Computed values

α-quartz SiO2(10-10) with 7.6 vicinal silanols per nm², etch step (*O)3Si(OH) + HF(g) + H2O(g) → (*O)2SiF(OH) + *OH + H2O(g) (HF breaking the Si-O back bond, with H2O as the proton's relay), 1.31 nm² cell
functional: HSE06-D3(BJ)//r2SCAN+rVV10 with a CCSD(T) cluster correction
remark: not checked against measurements; a better way to the gas may need less
desorption energy of the gaseous product: 0.41 eV